Q: What does HSE06 give for cubic Zn4TeS3 (No. 215)?
A: The calculated bandgap is 2.31 eV.

Task: estimate the r2SCAN result for Sc6Ni2Pd (Immm).
Answer: density ρ 4.73 g/cm3, ΔE vs. competing phases 21 meV/atom, cohesive energy of the solid 4.60 eV/atom and electronic density of states at the Fermi level N(EF) 0.88 per eV per atom